We ran B3LYP-D4/C-PCM on the third transition state in the aqueous cleavage of the B-O bond of B(OH)2-OSi(OH)3 (a cluster model of borosilicate glass) by HF (no further explicit waters, etchant at 1 mol/L, associative path; at this point: B-O breaks and H transfer) and found that its B–O distance to the leaving group is 1.594 Å and its imaginary frequency magnitude is 1509 cm-1.
We ran ωB97X-D3(BJ) on the transition state of the gas-phase ligand exchange Ir(acac)(cod) + BCl3 → Ir(cod)Cl + BCl2OC(CH3)(CHC(CH3)(O)) (singlet path, step 2 of 2; acac: acetylacetonate, cod: 1,5-cyclooctadiene) and found that its separation of the boron and oxygen atoms between which the reaction forms a bond is 1.38 Å and its B-O MBO (bond formed on reaction) is 1.26.
When the reactant complex of the gas-phase ligand exchange Cu(acac)2 + BCl3 → Cu(acac)Cl + BCl2OC(CH3)(CHC(CH3)(O)) (doublet; acac: acetylacetonate) is calculated with ωB97X-D3(BJ), the separation of the boron and oxygen atoms between which the reaction forms a bond is 1.52 Å and the B-O MBO (bond formed on reaction) is 0.69.